First-principles data

[mBEEF] GaNaTe2 [P-4m2]: onset energy of strong light absorption (abs. coeff. 10/μm) = 2.666 eV, 589 nm reflectivity = 21.81 %, n at 589 nm = 2.743, imaginary refractive index (589 nm) = 0.150, n at 193 nm = 2.134, imaginary refractive index (193 nm) = 1.969